Relaxed structures from a DFT study of the O vacancy at the threading mixed (a+c) dislocation in ZnO (P63mc)

They can include metastable forms and reference structures, such as a clean host or a free molecule. Learned potentials proposed many of the starting structures, and made any amorphous part.

The defect in the dipole's cell (O335Zn336, charge -2), relaxed in r2SCAN:
671
Lattice="19.4025 -19.5811 2.2742 19.1206 19.5811 -3.3933 0 0 10.4225" pbc="T T T"
O 21.904 9.302 -1.965
O 17.099 12.117 -2.024
O 23.556 12.129 -1.987
O 15.595 15.01 -1.973
O 20.347 12.112 -1.934
O 18.887 14.927 -1.829
O 22.13 14.933 -1.818
Zn 28.385 7.482 -1.748
Zn 13.818 10.293 -1.679
Zn 26.739 10.248 -1.603
O 17.646 17.736 -1.612
O 20.863 17.722 -1.605
Zn 15.458 13.085 -1.48
Zn 26.967 4.742 -1.371
Zn 25.173 7.482 -1.426
Zn 17.023 10.218 -1.441
Zn 23.52 10.261 -1.387
Zn 25.185 13.059 -1.398
Zn 18.699 7.42 -1.324
Zn 21.962 7.455 -1.287
Zn 20.281 10.231 -1.337
Zn 18.71 13.024 -1.309
Zn 21.958 13.044 -1.284
Zn 23.774 4.68 -1.155
Zn 17.242 15.832 -1.19
Zn 20.532 4.666 -1.116
Zn 20.509 15.829 -1.129
Zn 35.741 0.9 -0.967
Zn 32.549 1.278 -0.966
Zn 28.911 2.125 -1.044
Zn 25.763 1.923 -0.913
Zn 19.263 18.624 -0.891
Zn 30.66 -0.51 -0.762
Zn 19.359 1.906 -0.833
Zn 22.563 1.905 -0.841
O 32.929 4.761 -0.662
Zn 27.701 -0.824 -0.55
Zn 24.53 -0.882 -0.528
O 8.447 1.943 -0.521
O 11.648 1.889 -0.543
Zn 34.607 3.753 -0.43
O 7.212 4.708 -0.291
O 31.698 -4.395 -0.151
Zn 26.583 -3.658 -0.182
Zn 13.012 0.569 -0.231
O 10.545 4.629 -0.137
O 9.026 7.481 -0.093
Zn 29.875 -3.545 0.001
Zn 3.643 0.918 0.032
Zn 6.844 0.934 0.01
Zn 10.027 0.882 -0.008
O 29.949 4.756 -0.017
O 10.695 10.325 0.042
Zn 28.386 -6.426 0.139
Zn 17.033 -3.739 0.154
Zn 5.581 3.736 0.245
O 12.307 7.391 0.153
O 28.298 7.522 0.217
Zn 8.831 3.719 0.299
O 13.957 4.407 0.337
O 13.871 10.314 0.318
Zn 31.621 -6.32 0.448
Zn 7.364 6.545 0.43
O 26.677 10.29 0.366
Zn 12.126 3.582 0.5
Zn 31.626 3.964 0.466
O 15.477 7.367 0.469
O 25.137 7.486 0.543
O 17.061 10.24 0.548
O 15.508 13.126 0.51
O 26.907 4.708 0.597
Zn 10.598 6.475 0.59
Zn 29.968 6.599 0.631
O 20.287 10.248 0.644
O 23.493 10.285 0.587
O 25.129 13.112 0.576
Zn 15.583 -6.566 0.704
O 12.357 -4.718 0.658
O 33.827 -1.715 0.663
O 18.727 7.409 0.663
O 21.962 7.447 0.69
O 18.723 13.065 0.674
O 21.936 13.085 0.694
O 10.748 -7.481 0.82
O 17.257 4.549 0.763
O 23.773 4.647 0.821
Zn 12.235 9.286 0.778
Zn 28.347 9.375 0.83
O 17.264 15.899 0.8
Zn 33.326 -3.637 0.86
O 28.977 1.983 0.924
O 20.549 4.623 0.87
Zn 13.829 6.331 0.92
Zn 13.8 12.205 0.944
O 20.492 15.889 0.855
Zn 14.017 -9.345 0.967
O 35.741 1.01 1.02
O 32.563 1.367 1
Zn 14.056 -3.889 1.061
O 22.592 1.848 1.141
O 25.8 1.858 1.067
Zn 26.791 6.596 1.085
Zn 15.402 9.27 1.055
Zn 25.13 9.351 1.134
O 19.232 18.696 1.089
O 7.595 -7.47 1.198
Zn 12.43 -6.581 1.24
O 9.296 -4.688 1.222
O 30.618 -0.552 1.188
O 16.166 1.713 1.171
O 19.381 1.83 1.153
Zn 28.564 3.874 1.168
Zn 17.079 6.473 1.239
Zn 18.657 9.3 1.239
Zn 17.065 12.111 1.195
Zn 15.56 14.96 1.236
Zn 15.585 3.626 1.343
Zn 23.591 6.539 1.317
Zn 21.911 9.327 1.269
Zn 20.332 12.108 1.296
Zn 23.564 12.132 1.251
Zn 10.82 -9.333 1.422
O 27.717 -0.912 1.421
Zn 35.487 -0.918 1.407
Zn 20.352 6.525 1.363
Zn 18.866 14.896 1.394
Zn 22.114 14.91 1.415
O 6.197 -4.636 1.477
O 11.318 -1.949 1.518
O 14.91 -1.4 1.543
O 21.348 -0.96 1.488
O 24.556 -0.95 1.453
Zn 18.909 3.729 1.54
Zn 25.405 3.75 1.463
O 34.495 3.887 1.538
O 18.121 -1.024 1.553
Zn 32.502 -0.624 1.568
Zn 22.18 3.741 1.567
Zn 17.63 17.677 1.614
Zn 20.84 17.684 1.624
Zn 9.252 -6.572 1.718
O 8.156 -1.824 1.659
O 12.966 0.587 1.727
Zn 10.949 -3.839 1.775
O 23.359 -3.746 1.777
O 26.627 -3.737 1.81
O 4.954 -1.832 1.753
Zn 24.218 0.958 1.848
Zn 27.464 1.017 1.764
Zn 30.694 1.502 1.79
Zn 34.211 1.972 1.833
O 20.139 -3.757 1.863
Zn 17.825 0.907 1.916
Zn 21.001 0.95 1.887
O 23.347 -14.882 1.965
O 21.907 -6.542 2.038
O 25.15 -6.53 2.001
O 29.96 -3.642 2.007
O 3.662 0.963 2.014
O 6.869 0.985 1.99
O 10.042 0.953 1.965
O 20.131 -14.89 2.055
O 21.897 -12.113 2.128
O 25.143 -12.094 2.085
O 23.569 -9.321 2.105
O 26.832 -9.295 2.136
O 28.423 -6.468 2.128
O 16.97 -3.882 2.115
Zn 7.819 -3.713 2.095
Zn 29.39 -1.724 2.135
Zn 14.853 0.628 2.092
O 20.343 -9.338 2.228
O 18.698 -6.589 2.241
Zn 4.623 -3.721 2.232
Zn 22.969 -1.845 2.201
Zn 26.171 -1.832 2.193
O 5.599 3.783 2.231
O 16.99 -14.825 2.284
O 18.694 -12.09 2.317
Zn 19.769 -1.854 2.268
Zn 13.035 -1.439 2.335
Zn 9.816 -0.969 2.344
O 31.391 3.636 2.296
O 8.869 3.783 2.29
Zn 19.837 -18.693 2.352
Zn 16.583 -1.97 2.37
Zn 6.577 -0.918 2.43
O 7.381 6.582 2.414
O 17.12 -9.327 2.513
O 31.681 -6.318 2.453
Zn 21.774 -4.639 2.526
Zn 24.995 -4.621 2.487
Zn 3.353 -0.934 2.479
O 12.204 3.677 2.505
Zn 21.761 -15.879 2.558
Zn 28.288 -4.541 2.599
O 10.635 6.509 2.579
O 29.875 6.489 2.605
Zn 18.582 -15.905 2.695
Zn 23.536 -13.055 2.686
O 15.499 -12.074 2.674
Zn 25.205 -10.23 2.733
Zn 23.544 -7.436 2.678
Zn 26.784 -7.399 2.706
O 15.495 -6.545 2.669
Zn 18.637 -4.688 2.715
Zn 11.728 1.748 2.674
Zn 2.062 1.855 2.743
Zn 5.273 1.886 2.706
Zn 8.486 1.879 2.71
Zn 33.045 4.628 2.682
Zn 20.325 -13.078 2.798
Zn 21.986 -10.263 2.786
Zn 28.443 -10.221 2.825
Zn 20.357 -7.465 2.808
O 12.276 9.288 2.775
O 28.274 9.309 2.797
O 13.927 -9.305 2.933
Zn 30.035 -7.349 2.899
O 13.854 -3.666 2.922
O 33.405 -3.556 2.868
Zn 7.231 4.68 2.934
O 13.882 6.328 2.924
O 13.857 12.202 2.946
Zn 18.787 -10.252 2.99
Zn 31.592 -4.398 3.03
Zn 17.163 -13.041 3.073
O 12.334 -12.05 3.141
Zn 17.172 -7.464 3.112
O 28.395 3.716 3.135
Zn 10.532 4.587 3.074
O 26.71 6.52 3.054
Zn 9.006 7.477 3.125
O 15.445 9.253 3.052
O 25.089 9.317 3.104
O 12.337 -6.504 3.208
Zn 15.51 -4.656 3.212
O 17.116 6.434 3.229
O 18.678 9.284 3.223
O 21.903 9.304 3.246
O 17.099 12.118 3.187
O 23.557 12.13 3.224
O 15.595 15.01 3.238
Zn 15.602 -10.241 3.348
O 15.648 3.545 3.349
Zn 30.118 4.67 3.346
O 20.349 6.482 3.344
O 23.55 6.485 3.293
Zn 10.656 10.331 3.256
O 20.346 12.113 3.277
O 10.742 -9.28 3.389
O 35.461 -0.837 3.385
O 25.309 3.658 3.439
Zn 12.245 7.381 3.361
Zn 28.385 7.466 3.444
O 18.887 14.929 3.382
O 22.13 14.934 3.394
Zn 14.009 -13.002 3.508
O 32.449 -0.564 3.531
O 18.914 3.66 3.531
O 22.137 3.668 3.549
Zn 13.845 4.408 3.518
Zn 13.818 10.293 3.532
Zn 14.011 -7.462 3.577
Zn 26.743 10.242 3.608
O 17.646 17.741 3.601
O 20.862 17.725 3.607
O 9.168 -6.504 3.686
O 10.807 -3.706 3.739
Zn 15.415 7.358 3.68
Zn 15.459 13.085 3.731
Zn 12.418 -10.214 3.795
O 24.142 0.868 3.83
O 27.352 0.903 3.754
O 30.578 1.302 3.753
O 34.184 2.118 3.815
Zn 26.907 4.74 3.84
Zn 25.168 7.484 3.787
Zn 17.022 10.219 3.77
Zn 23.521 10.262 3.823
Zn 25.187 13.056 3.813
Zn 12.518 -4.67 3.906
Zn 33.825 -1.85 3.87
O 17.783 0.832 3.894
O 20.951 0.868 3.867
Zn 18.696 7.421 3.887
Zn 21.958 7.457 3.923
Zn 20.28 10.233 3.874
Zn 18.71 13.026 3.901
Zn 21.959 13.044 3.927
Zn 17.214 4.605 3.97
Zn 17.242 15.836 4.019
Zn 10.847 -7.447 4.066
O 7.732 -3.635 4.068
O 29.299 -1.888 4.131
O 14.774 0.572 4.052
Zn 20.522 4.666 4.094
Zn 23.751 4.681 4.056
Zn 20.509 15.831 4.082
O 4.572 -3.658 4.21
O 19.716 -1.933 4.247
O 22.919 -1.919 4.181
O 26.126 -1.914 4.173
Zn 35.707 0.927 4.243
Zn 28.871 2.091 4.161
O 19.845 -18.632 4.335
O 16.585 -2.101 4.348
O 12.951 -1.313 4.297
O 9.726 -0.88 4.331
Zn 32.491 1.335 4.27
Zn 25.748 1.916 4.289
Zn 19.264 18.628 4.322
Zn 7.637 -7.46 4.443
O 6.506 -0.845 4.411
Zn 30.681 -0.593 4.404
Zn 16.15 1.856 4.38
Zn 19.355 1.906 4.378
Zn 22.555 1.904 4.367
O 21.76 -15.829 4.539
Zn 9.329 -4.717 4.47
O 21.71 -4.688 4.502
O 24.96 -4.665 4.472
O 3.305 -0.87 4.46
O 28.287 -4.598 4.599
O 32.781 4.741 4.633
O 18.55 -15.832 4.674
O 23.531 -13.02 4.665
O 25.202 -10.215 4.714
O 23.513 -7.449 4.655
O 26.79 -7.411 4.694
O 18.536 -4.755 4.683
Zn 6.193 -4.657 4.716
Zn 21.326 -0.888 4.715
Zn 24.526 -0.887 4.682
Zn 27.702 -0.839 4.661
O 2.01 1.913 4.722
O 5.226 1.94 4.686
O 8.445 1.943 4.691
O 11.648 1.889 4.668
O 20.297 -13.04 4.773
O 21.954 -10.248 4.761
O 28.469 -10.207 4.815
O 20.289 -7.484 4.777
Zn 11.243 -2.069 4.759
Zn 14.884 -1.305 4.776
Zn 18.106 -0.909 4.775
Zn 34.507 3.791 4.847
O 30.086 -7.353 4.901
Zn 8.121 -1.874 4.89
O 7.208 4.707 4.921
O 17.097 -13.008 5.038
O 18.726 -10.249 4.96
Zn 23.336 -3.683 5.003
Zn 26.581 -3.668 5.026
Zn 4.927 -1.868 4.983
Zn 13.012 0.57 4.982
Zn 18.267 -17.736 5.11
O 17.072 -7.51 5.079
O 31.696 -4.394 5.061
Zn 20.138 -3.676 5.096
O 10.543 4.628 5.074
O 9.024 7.479 5.118
Zn 23.384 -14.913 5.199
Zn 25.135 -6.481 5.231
O 15.347 -4.769 5.168
Zn 29.868 -3.56 5.218
Zn 3.638 0.921 5.244
Zn 6.842 0.935 5.221
Zn 10.026 0.883 5.203
Zn 20.184 -14.931 5.298
Zn 25.153 -12.095 5.315
O 15.509 -10.277 5.315
Zn 23.58 -9.295 5.339
Zn 21.915 -6.489 5.274
Zn 28.383 -6.434 5.35
O 29.882 4.744 5.29
O 10.694 10.322 5.253
Zn 21.934 -12.118 5.366
Zn 26.818 -9.275 5.361
Zn 17.03 -3.742 5.366
O 12.306 7.39 5.364
O 28.269 7.528 5.412
Zn 17.046 -14.902 5.531
O 13.892 -13.073 5.475
Zn 20.38 -9.316 5.469
O 13.898 -7.519 5.542
Zn 18.733 -6.535 5.486
Zn 5.574 3.737 5.457
Zn 8.828 3.719 5.511
O 13.956 4.407 5.548
O 13.871 10.312 5.529
Zn 18.758 -12.112 5.563
Zn 7.361 6.544 5.642
O 26.67 10.293 5.577
Zn 31.621 -6.321 5.659
Zn 12.125 3.582 5.712
O 15.475 7.367 5.68
O 15.507 13.124 5.722
O 12.324 -10.275 5.76
Zn 17.182 -9.344 5.758
O 26.848 4.712 5.809
Zn 10.596 6.474 5.802
Zn 29.938 6.632 5.849
O 25.126 7.489 5.756
O 17.059 10.24 5.759
O 23.488 10.287 5.797
O 25.127 13.114 5.787
Zn 15.569 -12.139 5.91
Zn 15.58 -6.575 5.916
O 12.353 -4.728 5.868
O 33.836 -1.714 5.871
O 18.724 7.41 5.874
O 21.955 7.449 5.901
O 20.285 10.249 5.855
O 18.723 13.063 5.885
O 21.935 13.085 5.905
O 10.75 -7.496 6.031
Zn 31.507 4.063 6.025
O 17.252 4.55 5.973
O 23.747 4.649 6.033
Zn 12.235 9.284 5.99
Zn 28.339 9.377 6.04
O 17.265 15.893 6.009
Zn 33.326 -3.637 6.067
O 28.922 1.954 6.139
O 20.538 4.624 6.08
Zn 13.828 6.33 6.132
O 20.492 15.887 6.066
Zn 14.008 -9.357 6.18
O 35.711 1.029 6.232
Zn 13.801 12.203 6.156
Zn 14.053 -3.906 6.27
O 32.493 1.407 6.258
O 25.778 1.858 6.275
Zn 26.779 6.601 6.302
Zn 15.401 9.27 6.267
Zn 25.125 9.354 6.345
O 19.232 18.69 6.301
Zn 12.422 -12.122 6.38
O 7.597 -7.476 6.409
O 9.297 -4.693 6.433
O 30.632 -0.645 6.373
O 16.164 1.714 6.382
O 19.377 1.83 6.365
O 22.582 1.848 6.352
Zn 28.469 3.838 6.376
Zn 17.065 12.11 6.406
Zn 15.559 14.958 6.446
Zn 12.429 -6.589 6.452
Zn 17.077 6.473 6.45
Zn 23.582 6.541 6.53
Zn 18.655 9.301 6.45
Zn 21.908 9.328 6.48
Zn 20.332 12.107 6.507
Zn 23.563 12.133 6.462
Zn 10.825 -9.349 6.633
O 27.72 -0.926 6.639
Zn 35.491 -0.907 6.617
Zn 15.582 3.626 6.554
Zn 20.347 6.526 6.575
Zn 18.867 14.893 6.605
Zn 22.115 14.91 6.626
O 6.197 -4.638 6.688
O 11.319 -1.952 6.729
O 21.346 -0.962 6.699
O 24.555 -0.953 6.665
Zn 25.363 3.745 6.683
O 14.912 -1.394 6.756
O 18.121 -1.024 6.764
Zn 32.518 -0.633 6.781
Zn 18.901 3.728 6.753
Zn 22.161 3.738 6.782
O 34.468 3.929 6.808
Zn 17.631 17.666 6.825
Zn 20.842 17.68 6.835
Zn 9.255 -6.578 6.928
O 8.156 -1.826 6.87
O 12.964 0.585 6.939
Zn 30.586 1.306 6.91
Zn 10.949 -3.843 6.987
O 23.357 -3.749 6.988
O 26.623 -3.747 7.02
O 4.954 -1.832 6.964
Zn 27.41 0.99 6.988
Zn 34.184 2.005 7.037
O 18.205 -17.663 7.087
O 20.137 -3.759 7.074
Zn 17.822 0.906 7.127
Zn 20.993 0.947 7.098
Zn 24.2 0.952 7.059
O 23.336 -14.883 7.178
O 21.904 -6.545 7.249
O 25.147 -6.535 7.213
O 29.952 -3.666 7.227
O 3.658 0.965 7.226
O 6.867 0.984 7.202
O 10.041 0.953 7.177
O 20.104 -14.892 7.271
O 21.888 -12.116 7.339
O 25.138 -12.097 7.296
O 23.565 -9.325 7.317
O 26.829 -9.3 7.347
O 28.42 -6.48 7.339
O 16.968 -3.883 7.327
Zn 7.821 -3.715 7.306
Zn 14.851 0.629 7.304
O 20.336 -9.343 7.439
Zn 4.624 -3.721 7.443
Zn 22.966 -1.85 7.412
Zn 26.164 -1.846 7.4
Zn 29.38 -1.76 7.366
O 5.598 3.782 7.442
O 16.918 -14.838 7.501
O 18.677 -12.097 7.53
O 18.692 -6.593 7.453
Zn 19.767 -1.856 7.479
Zn 13.037 -1.445 7.546
O 8.869 3.783 7.502
Zn 19.824 -18.685 7.566
Zn 16.583 -1.971 7.581
Zn 9.818 -0.97 7.555
Zn 6.578 -0.919 7.641
O 7.382 6.582 7.625
O 17.108 -9.336 7.725
O 31.68 -6.324 7.663
Zn 21.772 -4.642 7.737
Zn 24.99 -4.627 7.7
Zn 3.354 -0.934 7.691
O 12.205 3.677 7.717
Zn 21.744 -15.875 7.769
Zn 28.278 -4.559 7.813
Zn 32.868 4.677 7.816
O 10.636 6.509 7.791
O 29.876 6.547 7.814
Zn 18.539 -15.894 7.905
Zn 23.529 -13.056 7.897
O 15.459 -12.09 7.877
Zn 25.201 -10.233 7.945
Zn 23.54 -7.44 7.889
Zn 26.78 -7.406 7.919
O 15.491 -6.546 7.88
Zn 18.634 -4.691 7.926
Zn 11.727 1.747 7.885
Zn 5.271 1.886 7.917
Zn 8.485 1.878 7.921
Zn 20.314 -13.078 8.01
Zn 21.981 -10.265 7.997
Zn 28.442 -10.223 8.037
Zn 20.353 -7.469 8.018
Zn 2.056 1.857 7.953
O 12.276 9.289 7.986
O 28.271 9.32 8.008
O 13.92 -9.305 8.144
Zn 30.034 -7.354 8.111
O 13.851 -3.666 8.128
O 33.403 -3.561 8.075
Zn 7.23 4.68 8.145
O 13.883 6.328 8.136
Zn 18.779 -10.257 8.201
Zn 31.593 -4.407 8.243
O 13.857 12.201 8.158
Zn 17.135 -13.044 8.271
O 12.302 -12.045 8.344
Zn 17.166 -7.471 8.321
O 28.488 3.757 8.331
Zn 10.532 4.587 8.285
O 26.722 6.523 8.27
Zn 9.006 7.478 8.337
O 15.445 9.252 8.263
O 25.09 9.316 8.316
O 12.335 -6.504 8.42
Zn 15.508 -4.656 8.424
Zn 30.234 4.691 8.411
O 17.117 6.433 8.441
O 18.679 9.282 8.435
O 23.555 6.484 8.505
Zn 10.656 10.333 8.467
Zn 15.588 -10.257 8.557
O 10.733 -9.278 8.599
O 35.456 -0.853 8.594
O 15.651 3.546 8.562
O 20.353 6.481 8.557
Zn 12.245 7.381 8.572
Zn 13.967 -13.021 8.732
O 32.42 -0.591 8.737
O 18.921 3.662 8.744
O 25.352 3.673 8.659
Zn 13.847 4.408 8.73
Zn 14.008 -7.463 8.789
O 22.154 3.671 8.764
O 9.166 -6.502 8.896
O 30.636 1.392 8.881
Zn 15.416 7.358 8.892
Zn 12.41 -10.213 9.005
O 10.807 -3.707 8.95
O 24.157 0.878 9.042
O 27.386 0.932 8.974
O 34.227 2.085 9.01
Zn 12.519 -4.669 9.119
Zn 33.815 -1.86 9.088
O 17.786 0.834 9.105
O 20.958 0.872 9.079
Zn 17.218 4.604 9.183
Zn 10.844 -7.446 9.277
O 7.732 -3.635 9.278
O 14.775 0.575 9.264
O 4.572 -3.658 9.421
O 22.924 -1.914 9.391
O 26.134 -1.904 9.38
O 29.321 -1.854 9.354
O 19.833 -18.626 9.549
O 19.72 -1.929 9.458
O 12.952 -1.314 9.508
O 9.727 -0.88 9.542
O 16.587 -2.097 9.558
O 6.507 -0.845 9.622
Zn 16.152 1.856 9.592
O 21.756 -15.828 9.749
Zn 7.635 -7.458 9.654
Zn 9.329 -4.717 9.681
O 21.714 -4.684 9.713
O 24.964 -4.659 9.684
O 3.305 -0.871 9.671
O 28.291 -4.586 9.812
O 18.537 -15.822 9.881
O 23.533 -13.02 9.875
O 25.204 -10.213 9.926
O 23.517 -7.446 9.867
O 26.793 -7.406 9.906
Zn 6.193 -4.657 9.927
O 18.539 -4.749 9.893
Zn 21.329 -0.886 9.927
O 2.018 1.911 9.931
O 5.23 1.94 9.897
O 20.303 -13.037 9.983
O 21.958 -10.246 9.971
O 28.469 -10.206 10.026
O 20.294 -7.479 9.987
Zn 11.244 -2.069 9.97
Zn 14.886 -1.302 9.985
Zn 18.108 -0.907 9.987
O 30.086 -7.351 10.113
Zn 8.122 -1.874 10.101
O 17.109 -12.989 10.235
O 18.733 -10.241 10.169
Zn 23.339 -3.678 10.215
Zn 4.928 -1.869 10.194
Zn 18.251 -17.726 10.316
O 17.076 -7.497 10.288
Zn 20.142 -3.672 10.307
Zn 23.382 -14.913 10.409
Zn 25.138 -6.477 10.443
O 15.346 -4.759 10.38
Zn 20.178 -14.929 10.504
Zn 25.155 -12.094 10.526
O 15.522 -10.252 10.522
Zn 21.918 -6.485 10.485
Zn 21.938 -12.116 10.578
Zn 23.583 -9.292 10.551
Zn 26.819 -9.272 10.573
Zn 17.041 -14.877 10.741
O 13.918 -12.987 10.699
Zn 20.387 -9.311 10.68
Zn 18.739 -6.528 10.697
Zn 18.768 -12.104 10.772
O 13.902 -7.507 10.753
O 12.323 -10.241 10.969
Zn 17.194 -9.329 10.967
Zn 15.601 -12.112 11.127
Zn 12.43 -12.081 11.597
O 18.222 -17.667 12.294
